HSE06 with spin-orbit coupling gives orthorhombic O3 Pb1 Po1 (space group Pna2$_{1}$, orthorhombic) a CB-edge spin splitting Δ$_{c}$ from HSE06 of 369 meV, a coefficient of the k-linear term in the conduction-band-edge spin splitting calculated with HSE06 of 1.09 eV Å, a Rashba contribution to the spin texture at the conduction band edge (HSE06) of 50 %, a HSE06 single-axis weight of the spin polarisation at the bottom of the conduction band of 100 %, a HSE06 overall share of conduction-band-edge spins along a single axis of 100 % and a HSE06 VBM valley splitting of 0.000 meV. r2SCAN+rVV10 gives the (10-14) surface of In7Ge2P7 (space group R3m) a surface energy σ of 0.83 J/m^2. Boltzmann equation in PET-MAD, on a structure that the potential relaxed and DFT didn't predicts that monoclinic K1 Li1 O12 Sc2 Si4 (space group C2/m, monoclinic) (temperature: 300) has a relative contribution of four-phonon processes to the scattering of heat-carrying modes at 300 K, from the Boltzmann transport equation with a machine-learned potential of 7.9 %, a Λ$_{50}$ at 300 K (phonon BTE, MLIP) of 13.0 nm, a κ$_{lat}$ (a axis, 300 K, MLIP-BTE) of 11.93 W/mK, a MLIP-based phonon thermal conductivity in the b direction at 300 K from Boltzmann transport theory of 11.84 W/mK and a κ$_{L}$ along c at 300 K (MLIP-BTE) of 1.32 W/mK. HSE06 gives Ga3Al5O12 (space group Pm) a theoretical minimum direct energy gap of 5.50 eV, a theoretical E$_{g}$^SOC of 5.39 eV, a crystallographic density D$_{x}$ of 4.58 g/cm3 and a formation energy ΔE$_{cp}$ relative to the most competing phases of 8 meV per atom. r2SCAN+rVV10 predicts that the (100) face of monoclinic O9 Sc1 V3 (space group C2/c, monoclinic) has a surface energy σ of 0.87 J/m^2. r2SCAN gives cubic Cu2 Dy1 In1 (space group Fm$\bar{3}$m, cubic) a line resistivity at 8 nm linewidth and 300 K (square cross-section, r2SCAN) of 29.5 μΩ-cm. Boltzmann equation in r2SCAN+U, with Mg's mass set to 58.7 gives tetragonal Mg1 Ni1 O2 (space group P4/mmm, tetragonal) (temperature: 300, mass of: Mg, mass: 58.7) a mean relative phonon linewidth at 300 K (BTE, r2SCAN+U, one element's mass changed) of 1.44 %, a relative coherence contribution to the lattice thermal conductivity at 300 K (BTE, r2SCAN+U, mass of one element modified) of 0.61 %, a ratio of four-phonon to total scattering for heat-transporting modes at T = 300 K in an r2SCAN+U BTE calculation with the mass of one atomic species altered of 6.5 % and a mean free path above which phonons carry half of the heat at 300 K (Boltzmann transport equation, r²SCAN+U, altered mass for one element) of 257.7 nm. r2SCAN+rVV10, harmonic predicts that hexagonal Be2 Ga5 Hf12 Sb9 Ti8 (space group P$\bar{6}$2m, hexagonal) (element: Sb) has an RMS displacement of Sb along one axis at 298 K (r2SCAN) of 0.067 Å.